First-principles data

According to r2SCAN+rVV10, Bi2 Sb1 Te3 (P-3m1) has a Bi 6s electron count per atom (filled states) of 2.0, a DOS-weighted average of E − E_F over occupied Bi 6s states of -11.57 eV, a Bi 6p electron count per atom (filled states) of 2.6, a Sb 5s electron count per atom (filled states) of 1.8, a DOS-weighted average of E − E_F over occupied Sb 5s states of -9.29 eV and a Sb 5p electron count per atom (filled states) of 3.1.
According to DFT (r2SCAN), O8 P2 Sn1 Sr1 Zn1 (P-1) has a P 3p electron count per atom (filled states) of 1.0, a normalized first moment of the occupied P 3p projected density of states about the VBM of -5.68 eV, an O 2p electron count per atom (filled states) of 5.1 and a normalized first moment of the occupied O 2p projected density of states about the VBM of -3.52 eV.
At the r2SCAN+rVV10 level, La2 Pt2 Te1 (I4/mmm) shows a La 5d electron count per atom (filled states) of 2.2, a DOS-weighted average of E − E_F over occupied La 5d states of -3.13 eV, a La 4f electron count per atom (filled states) of 0.2, a DOS-weighted average of E − E_F over occupied La 4f states of -2.83 eV, a Pt 5d electron count per atom (filled states) of 8.8 and a DOS-weighted average of E − E_F over occupied Pt 5d states of -3.42 eV.
At the DFT (r2SCAN) level, Co1 Fe1 Ru1 V1 (Pmmm) shows a Ru 4d electron count per atom (filled states) of 7.4 and a DOS-weighted average of E − E_F over occupied Ru 4d states of -3.39 eV.
According to DFT (r2SCAN), Al1 Ca2 Pt7 Si3 (I-4m2) has a Pt 5d electron count per atom (filled states) of 9.1, a DOS-weighted average of E − E_F over occupied Pt 5d states of -3.88 eV, an Al 3p electron count per atom (filled states) of 2.2, a DOS-weighted average of E − E_F over occupied Al 3p states of -4.79 eV, a Si 3p electron count per atom (filled states) of 3.0 and a DOS-weighted average of E − E_F over occupied Si 3p states of -4.08 eV.
At the r2SCAN+rVV10 level, Cl1 F8 Rh1 (P-1) shows a Rh 4d electron count per atom (filled states) of 6.3, a normalized first moment of the occupied Rh 4d projected density of states about the VBM of -4.59 eV, a Cl 3p electron count per atom (filled states) of 3.4, a normalized first moment of the occupied Cl 3p projected density of states about the VBM of -5.61 eV, a F 2p electron count per atom (filled states) of 5.4 and a normalized first moment of the occupied F 2p projected density of states about the VBM of -3.73 eV.
At the DFT (r2SCAN) level, La2IrGa3 (Cm) shows a Ga 4s electron count per atom (filled states) of 1.1, a DOS-weighted average of E − E_F over occupied Ga 4s states of -6.36 eV, a Ga 4p electron count per atom (filled states) of 2.0 and a DOS-weighted average of E − E_F over occupied Ga 4p states of -2.63 eV.
At the DFT (r2SCAN) level, Ge6 Ti5 Zr5 (Amm2) shows a Ge 4p electron count per atom (filled states) of 3.1 and a DOS-weighted average of E − E_F over occupied Ge 4p states of -3.00 eV.
At the DFT (r2SCAN) level, Y2Ru5ZnB2 (P4/mbm) shows a B 2p electron count per atom (filled states) of 2.4 and a DOS-weighted average of E − E_F over occupied B 2p states of -3.60 eV.
At the DFT (r2SCAN) level, Ca2 Ni1 Pt3 Sb4 (P-4m2) shows a Sb 5p electron count per atom (filled states) of 3.7 and a DOS-weighted average of E − E_F over occupied Sb 5p states of -3.95 eV.
At the DFT (r2SCAN) level, ZrPtAl5 (P4/mmm) shows a Zr 4d electron count per atom (filled states) of 3.5, a DOS-weighted average of E − E_F over occupied Zr 4d states of -2.79 eV, a Pt 5d electron count per atom (filled states) of 9.0, a DOS-weighted average of E − E_F over occupied Pt 5d states of -5.37 eV, an Al 3p electron count per atom (filled states) of 2.1 and a DOS-weighted average of E − E_F over occupied Al 3p states of -4.20 eV.
At the DFT (r2SCAN) level, Bi10O12(SeO4)3 (C2) shows a Bi 6s electron count per atom (filled states) of 1.8, a normalized first moment of the occupied Bi 6s projected density of states about the VBM of -7.92 eV, a Bi 6p electron count per atom (filled states) of 1.3, a normalized first moment of the occupied Bi 6p projected density of states about the VBM of -3.25 eV, a Se 4p electron count per atom (filled states) of 1.4 and a normalized first moment of the occupied Se 4p projected density of states about the VBM of -5.97 eV.
According to DFT (r2SCAN), Ge1 Na2 S3 (P21/c) has a Ge 4s electron count per atom (filled states) of 1.2, a normalized first moment of the occupied Ge 4s projected density of states about the VBM of -9.71 eV, a Ge 4p electron count per atom (filled states) of 2.2, a S 3p electron count per atom (filled states) of 4.8 and a normalized first moment of the occupied S 3p projected density of states about the VBM of -1.64 eV.
According to DFT (r2SCAN), ScMg5Au6 (Immm) has a Sc 3d electron count per atom (filled states) of 2.0, a DOS-weighted average of E − E_F over occupied Sc 3d states of -2.69 eV, an Au 5d electron count per atom (filled states) of 9.8 and a DOS-weighted average of E − E_F over occupied Au 5d states of -5.09 eV.
According to DFT (r2SCAN), La2YRu (Pnma) has a La 5d electron count per atom (filled states) of 2.3, a DOS-weighted average of E − E_F over occupied La 5d states of -1.60 eV, a La 4f electron count per atom (filled states) of 0.2, a DOS-weighted average of E − E_F over occupied La 4f states of -1.53 eV, an Y 4d electron count per atom (filled states) of 1.8 and a DOS-weighted average of E − E_F over occupied Y 4d states of -1.43 eV.
At the DFT (r2SCAN) level, In2 N1 O1 Sc6 (Fm-3m) shows an O 2p electron count per atom (filled states) of 5.0, a DOS-weighted average of E − E_F over occupied O 2p states of -6.91 eV, a N 2p electron count per atom (filled states) of 4.2 and a DOS-weighted average of E − E_F over occupied N 2p states of -4.77 eV.
According to DFT (r2SCAN), Ba2 N1 Rh2 Sn2 (C2/m) has a Ba 5p electron count per atom (filled states) of 6.0, a DOS-weighted average of E − E_F over occupied Ba 5p states of -13.70 eV, a Rh 4d electron count per atom (filled states) of 8.2, a DOS-weighted average of E − E_F over occupied Rh 4d states of -2.75 eV, a Sn 5s electron count per atom (filled states) of 1.6 and a DOS-weighted average of E − E_F over occupied Sn 5s states of -7.45 eV.
At the r2SCAN+rVV10 level, Y6CoBr10 (P-1) shows an Y 4d electron count per atom (filled states) of 1.9, a normalized first moment of the occupied Y 4d projected density of states about the VBM of -2.95 eV, a Co 3d electron count per atom (filled states) of 7.8, a normalized first moment of the occupied Co 3d projected density of states about the VBM of -1.81 eV, a Br 4p electron count per atom (filled states) of 5.4 and a normalized first moment of the occupied Br 4p projected density of states about the VBM of -4.92 eV.
According to r2SCAN+rVV10, BaCaMnTe3 (Cmcm) has a Ba 5p electron count per atom (filled states) of 6.0, a normalized first moment of the occupied Ba 5p projected density of states about the VBM of -13.05 eV, a Mn 3d electron count per atom (filled states) of 5.4, a normalized first moment of the occupied Mn 3d projected density of states about the VBM of -2.84 eV, a Te 5s electron count per atom (filled states) of 1.9 and a normalized first moment of the occupied Te 5s projected density of states about the VBM of -10.11 eV.
According to DFT (r2SCAN), Sc3Zr2TaN6 (C2/m) has a N 2p electron count per atom (filled states) of 4.2 and a DOS-weighted average of E − E_F over occupied N 2p states of -5.04 eV.
According to DFT (r2SCAN), Au2 Ba5 O1 Rh1 (Cmc21) has a Ba 5p electron count per atom (filled states) of 5.9, a DOS-weighted average of E − E_F over occupied Ba 5p states of -13.89 eV, a Rh 4d electron count per atom (filled states) of 9.1, a DOS-weighted average of E − E_F over occupied Rh 4d states of -1.68 eV, an Au 5d electron count per atom (filled states) of 9.9 and a DOS-weighted average of E − E_F over occupied Au 5d states of -4.46 eV.
At the DFT (r2SCAN) level, Y2Ti2O5Se2 (I4/mmm) shows a Se 4p electron count per atom (filled states) of 4.7 and a normalized first moment of the occupied Se 4p projected density of states about the VBM of -1.74 eV.
According to DFT (r2SCAN), LaMgRhIn3 (Pmma) has an In 5s electron count per atom (filled states) of 1.1, a DOS-weighted average of E − E_F over occupied In 5s states of -5.68 eV, an In 5p electron count per atom (filled states) of 2.3 and a DOS-weighted average of E − E_F over occupied In 5p states of -2.54 eV.
According to r2SCAN+rVV10, Cl9 Nd7 S6 (P2/c) has a Nd 5d electron count per atom (filled states) of 1.7, a S 3p electron count per atom (filled states) of 4.7, a normalized first moment of the occupied S 3p projected density of states about the VBM of -1.68 eV, a Cl 3p electron count per atom (filled states) of 5.4 and a normalized first moment of the occupied Cl 3p projected density of states about the VBM of -3.40 eV.